Calculated properties

1. Ge(100)-(2×1), with one H on each dimer atom, after replacing 6.3 H per nm² by Br, reaction H(surface) + HBr(g) → Br(surface) + H2(g), 1.28 nm² cell: RPBE//r²SCAN+rVV10 (remark: r2SCAN+rVV10 missed its lab check on metals) integral reaction energy at this coverage, averaged from zero coverage -0.56 eV, mean energy of reaction for raising the coverage from 4.7 per nm² to this value -0.41 eV